DFT results

With DFT (r2SCAN), we obtain for Sc3Zr6Hg4B16 (C2/m) a volume per atom of 12.5 A^3/atom.
Calculations on CaCd3(OH)S3Cl (Pmc21) with HSE06+D3 yield a net magnetization of 0.00 Bohr magnetons per atom.
With DFT (r2SCAN), we obtain for Co4Ga (P-1) a bulk elastic modulus of 183 GPa.
Calculations on Li2SiTeS2(100) surface (Cmc2_1) (against: water) with r²SCAN+rVV10 (remark: about 0.6 eV more on a face of like energy) yield a semilocal ionisation potential IP = E_vac − EV of 5.61 eV and an EA (semi-local DFT) of 2.88 eV.
Calculations on KAgY2F8 (P2_1/m) with derived from HSE06, and from the study of self-trapping (r²SCAN, with the carrier's self-interaction removed), with any spin-orbit correction yield a calculated energy gap, corrected for any spin-orbit coupling, minus the depth of the self-trapped hole (STH) state measured from the VBM of 1.68 eV.
With hybrid DFT (HSE06), we obtain for AgCuZnGeSe4 (I-4) a net magnetization of 0.00 Bohr magnetons per atom.
With DFT (r2SCAN), we obtain for NbV5C3 (C2/m) an E_form of -0.47 eV per atom.
With r²SCAN+rVV10, we obtain for K8FeSb7S16 (C2) a calculated energy gap of 1.11 eV.
Calculations on MoOs3Al2 (P-3m1) with DFT (r2SCAN) yield an E_form of -0.34 eV per atom.
Calculations on Ba32Y15AgO48F16 (Cm) with hybrid DFT (HSE06) yield a calculated band gap including spin-orbit coupling of 2.05 eV.
With DFT (r2SCAN), we obtain for LaAlN2 (P21/c) an E_form of -1.53 eV per atom.
With r²SCAN+rVV10, we obtain for NaDyO2 (I4_1/amd) (remark: 4f moments left out) a net magnetization of 0.00 Bohr magnetons per atom.
Calculations on In2Hf7N8 (P-3m1) with DFT (r2SCAN) yield a volume per atom of 13.5 A^3/atom.
With DFT (r2SCAN), we obtain for CsLi6Ti12B32 (P6/mmm) an E_form of -0.82 eV per atom.
With HSEsol, we obtain for Y2Ni2O7 (Fd-3m) a volume per atom of 10.3 A^3/atom.
With HSE06+D3, we obtain for Ni4RhGaAl4 (R3m) a ρ of 7.38 g/cc and an energy relative to competing phases of 30 meV/atom.
Calculations on MnPdHg (I4mm) with DFT (r2SCAN) yield a net magnetization of 1.41 Bohr magnetons per atom.
Calculations on Mg3Be4Te7 (P3m1) with hybrid DFT (HSE06) yield a calculated smallest direct gap of 1.06 eV.
With hybrid DFT (HSE06), we obtain for AlO(OH) (I4/m) a calculated energy gap of 4.13 eV.
Calculations on KS6 (P1) with hybrid DFT (HSE06) yield a calculated smallest direct gap of 2.14 eV.
Calculations on MnNiSn (Cmcm) with DFT (r2SCAN) yield an E_form of -0.17 eV per atom.
Calculations on RuBe8Ge7P16(102) surface (P-4) with DFT (r2SCAN) yield an E_surf of 1.23 J/m2.
Calculations on ordered Ga0.5Al0.5GeTe0.25Se0.75 (P2/m) with r²SCAN+rVV10 yield a ρ of 4.67 g/cc, an energy relative to competing phases of 26 meV/atom and a cohesive energy of 3.83 eV per atom.
With DFT (r2SCAN), we obtain for Fe4AlSi3 (R3) a G of 117 GPa and a Young's modulus of 288 GPa.
Calculations on KBa7V4O16TeI(010) surface (Cm) with DFT (r2SCAN) yield an E_surf of 0.47 J/m2.
Calculations on SrO2 (C2/c) with DFT (r2SCAN) yield a bulk elastic modulus of 77 GPa.
With DFT (r2SCAN), we obtain for MgBe2P2 (P-3m1) a G of 64 GPa and a Young's modulus of 157 GPa.
In experiments on Nb2C (β), the formation enthalpy is -195 kJ/mol (298.15 K). Calculations on niobium hemicarbide (Nb2C) (Pnnm) with DFT (r2SCAN) yield an E_form of -0.58 eV per atom.
With DFT (r2SCAN), we obtain for Heusler MgNi2In a volume per atom of 14.3 A^3/atom.
With r²SCAN, with a whole hole, we obtain for NiGa2 (I4/mmm) (element: Ni, hole: whole) a first inflection point of the Ni K-edge with a full core hole of 8341.0 eV, a full-core-hole first-peak position in Ni 1s XAS of 8358.6 eV, a X-ray absorption cross section at the first maximum of the nickel K edge in the full-core-hole approximation of 0.027 Mb and a Ni K-edge XANES main peak position with a full core hole of 8358.6 eV.
Calculations on Ag3CuS3 (P6_3/m) (treated as non-magnetic) with DFT (r2SCAN) yield a volume per atom of 25.8 A^3/atom.
Calculations on In3O4 (Fd-3m) with DFT-PBEsol yield an E_form of -1.48 eV per atom.